Calculations on an In atom (with a share of the trapped electrons; neighbours O at 2.07, 2.19 and 2.27 Å; nearest metal In at 3.05 Å; 4.07 Å from the defect) at interstitial H (charge -1; as a hydroxyl; nearest metals In at 2.6 Å, In at 2.7 Å, In at 2.8 Å, In at 2.8 Å and In at 2.9 Å) in am-In2O3 with r²SCAN (remark: such values missed their lab check, which had only other elements; a learned potential made the glass; metals trap two of the electrons, and in HSE06 such forms are almost never as stable as charge +1; includes a lasting rearrangement of the glass) yield a ¹¹⁵In C_Q of -334 MHz and an asymmetry η_Q of the quadrupole coupling tensor of 0.55.
Calculations on an In atom (bonded to 6 O; to 7 O without the defect; 2.44 Å from the defect) at an O vacancy holding one H (charge +1; as H on metal; the missing O was bonded to 4 In; nearest metals In at 2.0 Å, In at 2.2 Å, In at 2.4 Å, In at 2.6 Å and In at 3.3 Å) in amorphous InGaO_x (In/Ga = 3/1) with HSE06 on r²SCAN geometries (remark: such values missed their lab check, which had only other elements; a learned potential made the glass) yield a ¹¹⁵In C_Q of -216 MHz.
Calculations on an In atom (bonded to 6 O at 2.06 to 2.54 Å) in amorphous In-Ga-Zn oxide (In:Ga:Zn = 2:1:3) (defect-free, quenched sample 3) with LAK on r²SCAN geometries (remark: such values missed their lab check, which had only other elements; a learned potential made the glass) yield a ¹¹⁵In C_Q of 346 MHz.
With r²SCAN, we obtain for an In atom (bonded to 6 O; 3.84 Å from the defect) at an O vacancy (charge +2; the missing O was bonded to 1 In and 2 Ga; nearest metals In at 2.2 Å, Ga at 2.4 Å, Ga at 3.2 Å, In at 3.7 Å and Ga at 3.8 Å) in amorphous In-Ga-Zn-O (In:Ga:Zn = 3:2:1) (remark: such values missed their lab check, which had only other elements; a learned potential made the glass) a ¹¹⁵In C_Q of -139 MHz and an asymmetry η_Q of the quadrupole coupling tensor of 0.69.